DFT results

According to r2SCAN+rVV10, monoclinic Sr3LaBi3 in C2 has a net magnetization of 0.0 μB per atom. According to r2SCAN+rVV10, orthorhombic AlSbSe3 in Cmc21 has a net magnetization of 0.0 μB per atom. At the r2SCAN level, rhombohedral Y4CON2 in R-3m shows a net magnetization of 0.0 μB per atom. According to PBEsol, hexagonal LiBeSi in P63/mmc has a net magnetization of 0.0 μB per atom. According to HSE06, Pb2ZrO6 in Pbcn has a net magnetization of 0.0 μB per atom. According to LDA, ErHg2Cd in Fm-3m (remark: 4f moments left out) has a net magnetization of 0.0 μB per atom. According to r2SCAN, tetragonal Fe3Co9Si3B in I4mm has a net magnetization of 1.3 μB per atom. At the r2SCAN+rVV10 level, Cs4Fe3AuAl3H18 in R3 shows a net magnetization of 0.0 μB per atom. According to r2SCAN, tetragonal NaMg7V2O9F in P4/mmm has a net magnetization of 0.0 μB per atom. At the r2SCAN level, hexagonal Be3Nb2N4 in P-6m2 shows a net magnetization of 0.0 μB per atom. At the HSE06 level, orthorhombic IrBeB in Pnma shows a net magnetization of 0.0 μB per atom. According to r2SCAN+rVV10, Zn2BeTe3 in Cmc21 has a net magnetization of 0.0 μB per atom.